DFT results

Formula  Symmetry  System  Theory  E_form [eV atom⁻¹]  experiment
trigonal AuSb4Te7  P-3m1, No. 164  -  r2SCAN+D4  -0.10  -
tetragonal Pd4Se  P-421c, No. 114  -  r2SCAN meta-GGA  -0.17  -
orthorhombic YNa5O4  Pbca, No. 61  -  r2SCAN+rVV10  -2.00  -
triclinic CaAs2P  P-1, No. 2  -  r2SCAN+rVV10  -0.71  -
orthorhombic Eu2Te5  Cmcm, No. 63  -  r2SCAN+rVV10  -1.13  -
cubic Sc16ZnMg7O32  P-43m, No. 215  -  r2SCAN0  -3.59  -
tetragonal Ag2BaGe2  I4/mmm, No. 139  -  DFT-LDA  -0.40  -
tetragonal InAu2Th2  P4/mbm, No. 127  -  r2SCAN meta-GGA  -0.72  -
Y2W2O7  I41md  no spin  r2SCAN meta-GGA  -2.81  -
orthorhombic Al5Zn2Ba  Immm, No. 71  -  r2SCAN meta-GGA  -0.17  -
Ti4TaGe3  I4/mcm  -  r2SCAN meta-GGA  -0.66  -
LiSrN  Pnma  -  r2SCAN meta-GGA  -0.61  -
monoclinic ZnNi2B  C2/m, No. 12  -  r2SCAN+rVV10  -0.29  -
trigonal GaCo3Fe2  P-3m1, No. 164  -  r2SCAN meta-GGA  -0.24  -
MgCaSi2O6 diopside  -  -  r2SCAN+rVV10  -3.25  formation enthalpy -3202.4 kJ/mol, or -3.3191 eV/atom (298 K)
tetragonal Ga2Mg4N  I41/amd, No. 141  -  r2SCAN meta-GGA  -0.44  -
monoclinic Mn6AuP7O24  P21/m, No. 11  -  r2SCAN+U  -2.33  -
monoclinic Rh3YP2  C2/m, No. 12  -  r2SCAN meta-GGA  -1.16  -
Ba3Sc(BO3)3  R-3  -  r2SCAN meta-GGA  -3.15  -
Ag8Cd15Ga8SnS32  P1  -  HSEsol  -0.68  -
RbKTeO4  Ama2  -  r2SCAN meta-GGA  -1.53  -
orthorhombic NiSc3Ge2  Pnma, No. 62  -  r2SCAN meta-GGA  -0.84  -
orthorhombic BiBr2F  Immm, No. 71  -  r2SCAN+D4  -1.38  -
monoclinic Nb2Ti2MgPb5O15  Cm, No. 8  -  r2SCAN meta-GGA  -2.40  -
orthorhombic SnZrS3  Pnma, No. 62  -  HSE06+D3  -1.27  -
tetragonal In8Cu7TlS16  I-4, No. 82  -  r2SCANh  -0.64  -
CuNbO3F  P-1  -  r2SCANh  -2.35  -
tetragonal Al2MgSiN4  I-42m, No. 121  -  r2SCAN+rVV10  -1.51  -
tetragonal Zn2GeSe4  I-42m, No. 121  -  r2SCAN meta-GGA  -0.61  -
tetragonal Zn2Ni5Si  I4/mmm, No. 139  -  r2SCAN meta-GGA  -0.31  -
tetragonal SnCu2  P4/nmm, No. 129  -  r2SCAN meta-GGA  0.04  -
trigonal InGe2SbTe5  P3m1, No. 156  -  r2SCAN+rVV10  -0.14  -